Computed values

When the Sb (0001)/Ni3P (110) interface is calculated with r²SCAN+rVV10, the work of separation is 1.20 J m-2, the shortest interatomic distance across the interface is 2.49 Å and the contact potential difference V_CPD is -0.635 eV. We ran r²SCAN+rVV10 on P-6m2 TaN(11-20) on P63/mmc AgCoO2(0001) (remark: this method failed a lab check: work of separation) and found that its work of separation is 2.74 J m-2. We ran r²SCAN+rVV10 on Cmcm TaB(001) on P42/mbc SeO2(100) (remark: this method failed a lab check: work of separation) and found that its work of separation is 3.20 J m-2. We ran r²SCAN+rVV10 on the HfO2 (011) [Pbca]/GaPO4 (10-10) interface and found that its work of separation is 1.29 J m-2, its shortest interatomic distance across the interface is 1.77 Å and its interface dipole (ID) is -0.984 eV. When the LiH (100)/GaAs (100) interface is calculated with r²SCAN+rVV10, the work of separation is 0.571 J m-2, the shortest interatomic distance across the interface is 1.80 Å and the interface dipole (ID) is -1.42 eV. We ran r²SCAN+rVV10 on Fm-3m ThP(100) on Fm-3m Cu(100), fit 2 and found that its work of separation is 2.08 J m-2, its shortest interatomic distance across the interface is 2.34 Å and its contact potential difference V_CPD is -1.70 eV. When Cmcm BaPd(010) on Pm-3m YPt3(100) is calculated with r²SCAN+rVV10, the work of separation is 2.53 J m-2, the shortest interatomic distance across the interface is 2.75 Å and the contact potential difference V_CPD is -2.99 eV. We ran r²SCAN+rVV10 on the K2HgO2 (001)/WS2 (0001) interface and found that its work of separation is 0.287 J m-2, its shortest interatomic distance across the interface is 3.33 Å and its interface dipole (ID) is -1.24 eV. When the YB6 (111)/AlAs (110) interface is calculated with r²SCAN+rVV10 (remark: this method failed a lab check: work of separation), the work of separation is 0.871 J m-2. We ran r²SCAN+rVV10 on the Sr2NI (0001)/CuGaSe2 (101) interface and found that its work of separation is 0.253 J m-2, its shortest interatomic distance across the interface is 2.73 Å and its interface dipole (ID) is -0.343 eV. When the W5Si3 (110)/TaSi2 (10-10) interface is calculated with r²SCAN+rVV10, the work of separation is 3.83 J m-2, the shortest interatomic distance across the interface is 2.41 Å and the contact potential difference V_CPD is 0.915 eV. When the Cu2SnTe3 (010)/cubic TaN (100) interface is calculated with r²SCAN+rVV10, the work of separation is 0.949 J m-2, the shortest interatomic distance across the interface is 2.79 Å and the contact potential difference V_CPD is 1.50 eV. When the NiMnSb (111)/FeNi (101) interface is calculated with r²SCAN+rVV10, the work of separation is 3.30 J m-2, the shortest interatomic distance across the interface is 2.44 Å and the contact potential difference V_CPD is -1.53 eV. When the Ga (111)/Ta4AlC3 (0001) interface is calculated with r²SCAN+rVV10, the work of separation is 3.34 J m-2, the shortest interatomic distance across the interface is 2.70 Å and the contact potential difference V_CPD is -0.459 eV. We ran r²SCAN+rVV10 on the Re (0001)/Mo2N (100) interface and found that its work of separation is 4.29 J m-2, its work of adhesion (lesser of the work of separation and twice the metal surface energy) is 4.29 J m-2, its contact angle is 70.2 degrees and its interfacial distance is 2.15 Å. When the Cu (110)/MnTe (10-12) interface is calculated with r²SCAN+rVV10 (remark: this method failed a lab check: work of separation), the work of separation is 1.52 J m-2. When the InGaAs2 (100) [zincblende (110)]/CuInS2 (101) interface is calculated with r²SCAN+rVV10, the work of separation is 0.890 J m-2, the shortest interatomic distance across the interface is 2.55 Å and the interface dipole (ID) is -0.628 eV. When the RbO (011)/ZnSe (110) interface is calculated with r²SCAN+rVV10, the work of separation is 0.205 J m-2, the shortest interatomic distance across the interface is 3.42 Å and the interface dipole (ID) is -1.77 eV. We ran r²SCAN+rVV10 on the Pd2B (110)/BaH2 (001) interface (remark: this method failed a lab check: work of separation) and found that its work of separation is 1.96 J m-2. We ran r²SCAN+rVV10 on the NbAs (103)/Mg2Ge (111) interface (remark: this method failed a lab check: work of separation) and found that its work of separation is 1.04 J m-2. When P-3m1 SrZn2As2(10-11) on R-3m Sr3P2O8(01-15) is calculated with r²SCAN+rVV10, the work of separation is 0.656 J m-2, the shortest interatomic distance across the interface is 2.08 Å and the interface dipole (ID) is 0.479 eV. We ran r²SCAN+rVV10 on the monoclinic HfZrO4 (001) [ferroelectric hafnia (100)]/CdCN2 (01-12) interface, lattice match 2 and found that its work of separation is 0.934 J m-2, its shortest interatomic distance across the interface is 2.23 Å and its interface dipole (ID) is 0.739 eV. We ran r²SCAN+rVV10 on P4/mmm MnPd(110) on P31c Si3N4(10-10) (remark: this method failed a lab check: work of separation) and found that its work of separation is 1.80 J m-2. When a two-layer AgC2N2H2S2Cl slab is calculated with r²SCAN+rVV10, the work of separation is 0.314 J m-2, the interfacial shear stiffness is 15.7 GPa/nm and the spacing between the closest atomic planes of the two layers is 0.976 Å. We ran r²SCAN+rVV10 on P6/mmm HfB2(10-11) on I4/mcm Ta2B(211) and found that its work of separation is 4.17 J m-2, its shortest interatomic distance across the interface is 1.79 Å and its contact potential difference V_CPD is -0.198 eV. When the AuSn (10-11)/Ho (0001) interface is calculated with r²SCAN+rVV10, the work of separation is 3.02 J m-2, the shortest interatomic distance across the interface is 2.81 Å and the contact potential difference V_CPD is 1.26 eV. When the Ir2Si (001)/Mg (10-10) interface is calculated with r²SCAN+rVV10, the work of separation is 3.09 J m-2, the shortest interatomic distance across the interface is 2.56 Å and the contact potential difference V_CPD is 1.46 eV. When Cmcm YGe(010) on Pmn21 Cu2MgSiSe4(010) is calculated with r²SCAN+rVV10 (remark: this method failed a lab check: work of separation), the work of separation is 1.02 J m-2. We ran r²SCAN+rVV10 on Im-3m Na(110) on P4/mmm CoPt(101), fit 3 and found that its work of separation is 1.64 J m-2, its shortest interatomic distance across the interface is 2.75 Å and its contact potential difference V_CPD is -2.22 eV. We ran r²SCAN+rVV10 on the Mg (0001)/AlTi4N3 (0001) interface and found that its work of separation is 2.70 J m-2, its shortest interatomic distance across the interface is 2.77 Å and its contact potential difference V_CPD is -1.04 eV. When the Pd3B (010)/monoclinic HfZrO4 (10-2) [ferroelectric hafnia (210)] interface is calculated with r²SCAN+rVV10 (remark: this method failed a lab check: work of separation), the work of separation is 1.40 J m-2. When the IrO2 (101)/Li2O (111) interface is calculated with r²SCAN+rVV10 (remark: this method failed a lab check: work of separation), the work of separation is 1.29 J m-2.